Calculated properties

## reaction Ir(Me-amd)(CO)2* + O* → Ir(CH3NC(CH3)NCH2)(CO)2* + OH* on Ir(111) precovered with 7.4 O per nm², 1.61 nm² cell, Me-amd: N,N'-dimethylacetamidinate
rev-vdW-DF2 results
C-H distance in the transition state (breaking bond): 1.38 Å
H-O distance in the transition state (forming bond): 1.24 Å
magnitude of the transition state's imaginary frequency (rigid slab): 1415 cm-1
net Bader charge on the adsorbate in the transition state: -0.22 e
zero-point correction to the forward barrier: -0.23 eV

## surface reaction cyclo[CCH(O)CH2CH2CCHCHCH2](ads) → cyclo[CCH(O)CH2CH2CCHCHCH](ads) + H(ads) on Rh(100)
rev-vdW-DF2 results
C-H distance in the transition state (breaking bond): 1.67 Å
magnitude of the transition state's imaginary frequency (rigid slab): 864 cm-1
net Bader charge on the adsorbate in the transition state: -0.79 e
zero-point correction to the forward barrier: -0.15 eV

## reaction MoH2(EtCp)2* → MoH2(cyclo[C(CH2CH2)CHCHCHCH])(EtCp)* + H* on Mo(110) precovered with 9.1 O per nm², 1.75 nm² cell
rev-vdW-DF2 results
C-H distance in the transition state (breaking bond): 1.53 Å
magnitude of the transition state's imaginary frequency (rigid slab): 1032 cm-1
net Bader charge on the adsorbate in the transition state: -1.15 e
zero-point correction to the forward barrier: -0.09 eV

## reaction Ru(CH2CHCH2)2(cod)* + O* → Ru(CH2CHCH2)(CH2CHCH)(cod)* + OH* on Ru(0001) precovered with 7.5 O per nm², 1.59 nm² cell, cod: 1,5-cyclooctadiene
rev-vdW-DF2 results
C-H distance in the transition state (breaking bond): 1.45 Å
H-O distance in the transition state (forming bond): 1.22 Å
magnitude of the transition state's imaginary frequency (rigid slab): 1385 cm-1
net Bader charge on the adsorbate in the transition state: -0.34 e
zero-point correction to the forward barrier: -0.14 eV